compound, symmetry, functional, remark, "energy of mixing ΔE_mix (reference states: K3Ag3P2 and K3Ag3As2, both in space group R-3m) [meV per atom]"
K3Ag3AsP, R3m, HISS, doubtful: it includes the strain energy of another functional's geometry, 1.045